Computed values

Formula  Symmetry  System  Functional  Remark  Result
reaction TaF5(g) + 5/3 NH3(g) → TaN(s) + 1/3 N2(g) + 5 HF(g)  -  -  rev-vdW-DF2  this method missed its lab check, putting depositions too far uphill  electronic reaction energy 4.09 eV; reaction free energy with each gas at 1 bar (200 °C) 2.39 eV; reaction free energy with each gas at 1 bar (300 °C) 2.08 eV; reaction free energy with each gas at 1 bar (400 °C) 1.76 eV
gas-phase reaction Hf(N(CH3)2)3Cp + SiH3NHSiH3 → Hf(N(SiH3)2)(N(CH3)2)3 + CpH  -  second reactant: a molecular model of an imide bridge; surface modeled: silicon nitride  ωB97M-V//ωB97X-D3(BJ)  not checked against measurements  activation enthalpy at 298 K (from separated reactants, singlet path) 100.1 kJ/mol
an isolated pair of neutral Kr and Ru atoms  -  lowest electronic state found, the interaction energy over the bare nuclei's repulsion  scalar-relativistic r²SCAN  not checked against measurements  screening function (2.4 Å apart) 7.39e-05; screening function (2.6 Å apart) 3.49e-05; screening function (2.8 Å apart) 1.55e-05; screening function (3 Å apart) 5.8e-06; screening function (3.25 Å apart) 3.1e-08
periodic anatase TiO2/ZrO2 (001) heterostructure  -  2 and 2 cation planes in turn, stress-free, space group P21/m, the ideal anatase cell's axes a ≤ b, single domain at 0 K and fixed strain  r²SCAN+rVV10 with PBEsol's Born charges and ε∞  this method missed its lab check  mean static permittivity 26.4; static permittivity normal to the layers 18.2; static permittivity along a 38.5; static permittivity along b 22.3; static permittivity along c 18.6
first intermediate in the aqueous cleavage of the Si-O bond of SiF-O at a corner of the cage Si4O6, whose other corners bear H (a cluster model of SiO2) by water  -  3 further explicit waters, in pure water, associative path; at this point: adduct  ωB97M-V/SMD//B3LYP-D4  -  Si-O Wiberg bond order (bond to the leaving group) 0.62; intrinsic atomic orbital charge on the central Si 1.93 e; intrinsic atomic orbital charge on the leaving O -1.01 e
formation of cyclo[CCCH2CH2CHCHCHCH2]* and H* from cyclo[CCH2CH2CHCHCHCH2CH]* on the IrAl(110) facet with Al/Ir termination  -  -  RPBE//rev-vdW-DF2  -  activation barrier from the adsorbed reactant 0.04 eV
Al0.75Sc0.25N, layered hexagonal, buckling suppressed by constraint, B dopant on 8.33% of cation sites  -  clamped to the wurtzite phase's (0001) plane at +2% biaxial strain, one quasi-random Al32Sc12B4N48 cell  HSE06 on r²SCAN+rVV10 geometries  not checked against measurements  energy relative to the wurtzite film 145.1 meV per formula unit
calcium monosilicide  Cmcm, No. 63  migration of a lattice Ca atom into a neighboring V_Ca site, 3.55 Å jump with fractional vector 0, 0.28, -0.5  PBEsol  not checked against measurements  energy barrier 1.18 eV
the gas-phase dissociative electron attachment e⁻ + MgCl(NHtBu) → MgCl + NHtBu⁻  -  -  ωB97M-V//ωB97X-D3(BJ)  not checked against measurements  thermochemical threshold energy at 0 K 2.61 eV
amorphous 2:1:1 indium-gallium-zinc oxide  -  In atom (bonded to 6 O; 3.58 Å from the defect) at an O vacancy (charge +2; the missing O was bonded to 1 In and 2 Ga; nearest metals In at 2.1 Å, Ga at 2.6 Å, Ga at 2.7 Å, Zn at 3.2 Å and In at 3.3 Å)  r2SCAN  such values missed their lab check, which had only other elements; a learned potential made the glass  quadrupole coupling C_Q of ¹¹⁵In 122 MHz; field-gradient asymmetry η 0.52
SiH2I2 on (010)-oriented NiSi with a mixed Ni/Si terminating layer (crystal axes chosen so that b < a < c)  -  -  rev-vdW-DF2  some starts fell apart, so it may be short-lived  zero-point energy change on adsorption -0.04 eV; net Bader charge on the adsorbate -0.11 e; work function change on adsorption (one adsorbate per 1.16 nm²) -0.16 eV; highest harmonic wavenumber of the adsorbate 1501 cm-1
LaRhSn  P-62m, No. 189  r2SCAN structure  HSE06  -  mean Fermi velocity 3.76 ×10⁵ m/s